[DFT-r2SCAN] amorphous In-Ga-Zn oxide (In:Ga:Zn = 4:1:1), O atom (bonded to 2 In, 1 Ga and 1 Zn; 2.45 Å from the defect) at interstitial H (charge -1; as H on metal; nearest metals Zn at 1.8 Å, In at 1.8 Å, In at 2.8 Å, Ga at 2.9 Å and In at 3.0 Å) (remark: such values missed their lab check; a learned potential made the glass; usually not the lowest form at this charge): C_Q(¹⁷O) = 2.14 MHz, EFG asymmetry parameter η = 0.34
[DFT-r2SCAN] amorphous In-Ga-Zn oxide (In:Ga:Zn = 3:1:1), O atom (neighbours Zn at 1.93 Å (which has 4 O), Zn at 1.94 Å (4 O), Zn at 1.96 Å (4 O), In at 2.09 Å (5 O); 2.98 Å from the defect) at an O vacancy (charge +2; the missing O was bonded to 2 In and 2 Zn; nearest metals Zn at 2.2 Å, Zn at 2.7 Å, In at 2.9 Å, Ga at 3.1 Å and Ga at 3.1 Å) (remark: such values missed their lab check; a learned potential made the glass): C_Q(¹⁷O) = 2.57 MHz, EFG asymmetry parameter η = 0.33
[LAK on r2SCAN geometries] amorphous InGaZnO4 of low density (5.53 g/cm³), O atom (bonded to 3 In; 3.50 Å from the defect) at interstitial H (charge -1; as a hydroxyl; nearest metals Zn at 2.4 Å, Ga at 2.5 Å, In at 2.5 Å, In at 2.8 Å and Ga at 3.2 Å) (remark: such values missed their lab check; a learned potential made the glass; metals trap two of the electrons, and in HSE06 such forms are almost never as stable as charge +1; includes a lasting rearrangement of the glass): C_Q(¹⁷O) = 4.69 MHz
[DFT-r2SCAN] a-In–Ga–Zn–O with cation ratio In:Ga:Zn = 2:2:1, O atom (bonded to 4 In; 3.95 Å from the defect) at interstitial H (charge +1; as a hydroxyl; nearest metals Zn at 2.4 Å, In at 2.4 Å, Zn at 2.6 Å, Ga at 2.7 Å and Zn at 2.9 Å) (remark: such values missed their lab check; a learned potential made the glass): C_Q(¹⁷O) = 1.85 MHz, EFG asymmetry parameter η = 0.43
[DFT-r2SCAN] amorphous In-Ga-Zn oxide (In:Ga:Zn = 1:1:4), O atom (neighbours Ga at 1.85 Å (which has 4 O), Zn at 1.99 Å (4 O), Zn at 2.06 Å (4 O), Zn at 2.40 Å (4 O); 2.82 Å from the defect) at an O vacancy (charge 0; the missing O was bonded to 2 Ga and 1 Zn; nearest metals Ga at 1.4 Å, Ga at 1.6 Å, Zn at 1.7 Å, Ga at 3.1 Å and Ga at 3.5 Å) (remark: such values missed their lab check; a learned potential made the glass): C_Q(¹⁷O) = -3.32 MHz, EFG asymmetry parameter η = 0.87
[r2SCAN with semicore states] amorphous In-Zn-O with In:Zn = 1:2, O atom (bonded to 2 In and 3 Zn at 2.11 to 2.25 Å), pristine structure from quench run 1 (remark: such values missed their lab check; a learned potential made the glass): C_Q(¹⁷O) = 2.46 MHz
[HSE06 on r2SCAN geometries] a-In–Ga–Zn–O with cation ratio In:Ga:Zn = 3:1:2, O atom (bonded to 3 In and 1 Zn at 1.97 to 2.32 Å), pristine structure from quench run 7 (remark: such values missed their lab check; a learned potential made the glass): C_Q(¹⁷O) = -3.98 MHz
[LAK on r2SCAN geometries] a-In–Ga–Zn–O with cation ratio In:Ga:Zn = 1:2:1, O atom (bonded to 3 Ga; 3.81 Å from the defect) at an O vacancy holding two H (charge 0; as two H on metals; the missing O was bonded to 1 In, 2 Ga and 1 Zn; nearest metals Zn at 1.9 Å, Ga at 2.0 Å, In at 2.2 Å, Ga at 3.0 Å and Ga at 3.2 Å) (remark: such values missed their lab check; a learned potential made the glass; includes a lasting rearrangement of the glass): C_Q(¹⁷O) = 4.83 MHz
[LAK on r2SCAN geometries] a-In–Ga–Zn–O with cation ratio In:Ga:Zn = 5:1:6, O atom (neighbours Ga at 2.03 Å (which has 5 O), Zn at 2.07 Å (4 O), In at 2.13 Å (6 O), In at 2.25 Å (5 O); 2.52 Å from the defect) at an O vacancy holding two H (charge 0; as two H on metals; the missing O was bonded to 2 In and 1 Ga; nearest metals Ga at 1.8 Å, In at 2.1 Å, Zn at 3.0 Å, In at 3.2 Å and Zn at 3.4 Å) (remark: such values missed their lab check; a learned potential made the glass; includes a lasting rearrangement of the glass): C_Q(¹⁷O) = -2.05 MHz, EFG asymmetry parameter η = 0.40
[r2SCAN with semicore states] amorphous In-Ga-Zn oxide (In:Ga:Zn = 2:1:2), O atom (bonded to 3 In and 1 Zn at 1.96 to 2.36 Å), defect-free, quenched sample 1 (remark: such values missed their lab check; a learned potential made the glass): C_Q(¹⁷O) = 3.20 MHz
[LAK on r2SCAN geometries] amorphous In-Ga-Zn oxide (In:Ga:Zn = 1:1:2), O atom (bonded to 1 Ga and 3 Zn; 2.77 Å from the defect) at interstitial H (charge +1; as a hydroxyl; nearest metals Ga at 2.4 Å, Zn at 2.5 Å, Zn at 2.6 Å, Zn at 2.8 Å and Ga at 2.9 Å) (remark: such values missed their lab check; a learned potential made the glass): C_Q(¹⁷O) = -3.04 MHz
[HSE06 on r2SCAN geometries] amorphous In-Zn-O with In:Zn = 5:1, O atom (bonded to 3 In and 1 Zn at 1.99 to 2.28 Å), pristine structure from quench run 2 (remark: such values missed their lab check; a learned potential made the glass): C_Q(¹⁷O) = -2.46 MHz
[HSE06 on r2SCAN geometries] a-In–Ga–Zn–O with cation ratio In:Ga:Zn = 2:1:1, O atom (bonded to 1 In and 2 Ga; 3.35 Å from the defect) at interstitial H (charge +1; as a hydroxyl; nearest metals Ga at 2.4 Å, In at 2.7 Å, In at 2.8 Å, Ga at 2.9 Å and Zn at 3.0 Å) (remark: such values missed their lab check; a learned potential made the glass): C_Q(¹⁷O) = 6.35 MHz
[LAK on r2SCAN geometries] a-In–Ga–Zn–O with cation ratio In:Ga:Zn = 1:3:2, O atom (bonded to 2 Ga and 1 Zn; 3.08 Å from the defect) at an O vacancy holding one H (charge -1; as H on metal; the missing O was bonded to 3 Ga; nearest metals Ga at 1.6 Å, Ga at 1.8 Å, Ga at 2.1 Å, Ga at 3.4 Å and Ga at 3.6 Å) (remark: such values missed their lab check; a learned potential made the glass; metals trap two of the electrons, and in HSE06 such forms are almost never as stable as charge +1): C_Q(¹⁷O) = 5.70 MHz
[DFT-r2SCAN] amorphous In-Ga oxide (In:Ga = 1:1), O atom (bonded to 1 In and 2 Ga; 2.87 Å from the defect) at interstitial H (charge -1; as H on metal; nearest metals Ga at 1.8 Å, In at 2.0 Å, In at 2.7 Å, In at 3.1 Å and In at 3.4 Å) (remark: such values missed their lab check; a learned potential made the glass; usually not the lowest form at this charge; includes a lasting rearrangement of the glass): C_Q(¹⁷O) = 5.03 MHz, EFG asymmetry parameter η = 0.57
[HSE06 on r2SCAN geometries] amorphous In-Ga-Zn oxide (In:Ga:Zn = 10:1:1), O atom (bonded to 3 In; 2.95 Å from the defect) at an O vacancy (charge 0; the missing O was bonded to 3 In; nearest metals In at 1.4 Å, In at 2.1 Å, In at 2.2 Å, In at 3.2 Å and In at 3.6 Å) (remark: such values missed their lab check; a learned potential made the glass): C_Q(¹⁷O) = 5.96 MHz
[LAK on r2SCAN geometries] amorphous Ga-Zn-O with Ga:Zn = 1:1, O atom (bonded to 3 Ga at 1.82 to 1.90 Å), pristine structure from quench run 2 (remark: such values missed their lab check; a learned potential made the glass): C_Q(¹⁷O) = 5.61 MHz
[DFT-r2SCAN] amorphous In-Ga-Zn oxide (In:Ga:Zn = 3:2:1), O atom (bonded to 4 In; 3.57 Å from the defect) at an O vacancy holding one H (charge +1; as H on metal; the missing O was bonded to 2 In and 2 Ga; nearest metals Ga at 2.1 Å, In at 2.2 Å, In at 2.2 Å, Ga at 2.4 Å and In at 3.5 Å) (remark: such values missed their lab check; a learned potential made the glass): C_Q(¹⁷O) = 2.85 MHz, EFG asymmetry parameter η = 0.66
[DFT-r2SCAN] amorphous In-Ga-O with In:Ga = 2:1, O atom (of a hydroxyl; neighbours In at 2.08 Å (which has 4 O), In at 2.14 Å (6 O); H at 1.025 Å; 1.03 Å from the defect) at an O vacancy holding two H (charge +2; as one H on metal and a hydroxyl; the missing O was bonded to 3 In and 1 Ga; nearest metals In at 2.1 Å, Ga at 2.1 Å, In at 2.4 Å, In at 2.6 Å and In at 3.3 Å) (remark: such values missed their lab check; a learned potential made the glass): C_Q(¹⁷O) = 5.56 MHz, EFG asymmetry parameter η = 0.23
[DFT-r2SCAN] a-In–Ga–Zn–O with cation ratio In:Ga:Zn = 2:3:1, O atom (bonded to 3 In; 3.29 Å from the defect) at an O vacancy holding one H (charge +1; as H on metal; the missing O was bonded to 2 In, 1 Ga and 1 Zn; nearest metals Ga at 1.8 Å, In at 2.1 Å, Zn at 2.5 Å, In at 2.5 Å and In at 3.6 Å) (remark: such values missed their lab check; a learned potential made the glass): C_Q(¹⁷O) = -4.79 MHz, EFG asymmetry parameter η = 0.71
[HSE06 on r2SCAN geometries] amorphous In-Zn-O with In:Zn = 1:1, O atom (bonded to 3 In and 1 Zn at 2.03 to 2.23 Å), pristine structure from quench run 3 (remark: such values missed their lab check; a learned potential made the glass): C_Q(¹⁷O) = -3.03 MHz
[LAK on r2SCAN geometries] non-crystalline Ga2O3, O atom (bonded to 3 Ga; 3.35 Å from the defect) at interstitial H (charge +1; as a hydroxyl; nearest metals Ga at 2.3 Å, Ga at 2.4 Å, Ga at 2.5 Å, Ga at 2.7 Å and Ga at 3.1 Å) (remark: such values missed their lab check; a learned potential made the glass): C_Q(¹⁷O) = 5.20 MHz
[LAK on r2SCAN geometries] a-In–Ga–Zn–O with cation ratio In:Ga:Zn = 2:1:3, O atom (bonded to 1 In and 3 Zn; 3.37 Å from the defect) at an O vacancy (charge 0; the missing O was bonded to 2 In and 2 Zn; nearest metals Zn at 1.6 Å, In at 1.7 Å, In at 2.4 Å, Zn at 2.4 Å and Zn at 3.7 Å) (remark: such values missed their lab check; a learned potential made the glass): C_Q(¹⁷O) = -2.47 MHz
[LAK on r2SCAN geometries] amorphous In-Ga-O with In:Ga = 3:1, O atom (bonded to 1 In and 2 Ga; to 2 In and 2 Ga without the defect; 2.98 Å from the defect) at interstitial H (charge -1; as a hydroxyl; nearest metals In at 2.7 Å, In at 2.7 Å, In at 2.7 Å, Ga at 2.8 Å and In at 3.2 Å) (remark: such values missed their lab check; a learned potential made the glass; metals trap two of the electrons, and in HSE06 such forms are almost never as stable as charge +1; includes a lasting rearrangement of the glass): C_Q(¹⁷O) = 3.65 MHz